First-principles data

According to r2SCAN meta-GGA, a neutral P-on-Ga antisite (site 1 of 2) in famatinite-type In0.25Ga0.75P in I-42m, No. 121 (calculated in a cell of 32 atoms) has an average displacement of first-nearest-neighbor atoms away from the defect site of 0.003 Å and a greatest distance moved by any host atom of 0.042 Å.
At the r2SCAN meta-GGA level, a neutral Mn vacancy in YCuMnGe2 in I-4m2 (25-atom cell) shows an average displacement of first-nearest-neighbor atoms away from the defect site of -0.159 Å and a greatest distance moved by any host atom of 0.160 Å.
According to DFT (PBEsol), a neutral O-site vacancy (site 3 of 3) in EuMoO4Cl in C2/m, No. 12 (calculated in a cell of 28 atoms) has an average displacement of first-nearest-neighbor atoms away from the defect site of 0.200 Å and a greatest distance moved by any host atom of 1.730 Å.
At the r2SCAN meta-GGA level, a neutral Zn-on-Sc antisite in ScZn2Ge in P4/mmm, No. 123 (calculated in a cell of 32 atoms) shows an average displacement of first-nearest-neighbor atoms away from the defect site of -0.059 Å and a greatest distance moved by any host atom of 0.088 Å.
According to rVV10, a neutral Sb-site vacancy (site 2 of 4) in Ge2Sb4STe7 in Cm, No. 8 (calculated in a cell of 42 atoms) has an average displacement of first-nearest-neighbor atoms away from the defect site of -0.078 Å and a greatest distance moved by any host atom of 0.245 Å.
At the r2SCAN meta-GGA level, a neutral Sb-on-Ti antisite in TiSbTe in C2/m (30-atom cell) shows an average displacement of first-nearest-neighbor atoms away from the defect site of 0.128 Å and a greatest distance moved by any host atom of 0.217 Å.
According to r2SCAN meta-GGA, a neutral Pt-site vacancy (site 1 of 4) in V2Pt9Zn in P4/mmm, No. 123 (calculated in a cell of 48 atoms) has an average displacement of first-nearest-neighbor atoms away from the defect site of -0.050 Å and a greatest distance moved by any host atom of 0.098 Å.
At the r2SCAN meta-GGA level, a neutral La-on-Ba antisite in Ba2LaCo2TaO8 in P4/mmm, No. 123 (calculated in a cell of 28 atoms) shows an average displacement of first-nearest-neighbor atoms away from the defect site of -0.071 Å and a greatest distance moved by any host atom of 0.223 Å.
At the r2SCAN meta-GGA level, a neutral Ga-on-Al antisite (site 2 of 5) in GaAl5P3As3 in Pm, No. 6 (calculated in a cell of 24 atoms) shows an average displacement of first-nearest-neighbor atoms away from the defect site of 0.003 Å and a greatest distance moved by any host atom of 0.006 Å.
At the r2SCAN meta-GGA level, a neutral Ga-site vacancy (site 2 of 2) in ordered Ga0.75Al0.25N in I-42m, No. 121 (calculated in a cell of 32 atoms) shows an average displacement of first-nearest-neighbor atoms away from the defect site of 0.327 Å and a greatest distance moved by any host atom of 0.329 Å.
At the r2SCAN meta-GGA level, a neutral Pt-on-Ir antisite in BaIrPtGa2 in P4/nmm, No. 129 (calculated in a cell of 30 atoms) shows an average displacement of first-nearest-neighbor atoms away from the defect site of 0.046 Å and a greatest distance moved by any host atom of 0.046 Å.
At the r2SCAN meta-GGA level, a neutral Ge-on-Si antisite (site 3 of 8) in GeSi8C in Cm, No. 8 (calculated in a cell of 60 atoms) shows an average displacement of first-nearest-neighbor atoms away from the defect site of 0.032 Å and a greatest distance moved by any host atom of 0.039 Å.